Computed values

With r²SCAN+rVV10, we obtain for ZrS2O8 (C2/m) (on the lattice of PtS2O8) an optical absorption threshold at 10 per micron of 4.766 eV, a spectral reflectance at 589 nm of 8.282 %, a real part of the complex refractive index at 589 nm of 1.808, a k (589 nm) of 0.000, a real part of the complex refractive index at 193 nm of 1.893 and a k (193 nm) of 0.196.

With HSE, we obtain for Pb2Hf2ZrO8 (C2/m) (at 5 GPa) an optical absorption threshold at 10 per micron of 5.052 eV, a spectral reflectance at 589 nm of 13.12 %, a real part of the complex refractive index at 589 nm of 2.136, a k (589 nm) of 0.000, a real part of the complex refractive index at 193 nm of 2.778 and a k (193 nm) of 0.864.